First-principles data

Q: What does DFT (r2SCAN) give for RhSi in #12?
A: The average distance from the Si site to its 13 nearest neighbors is 2.695 Å.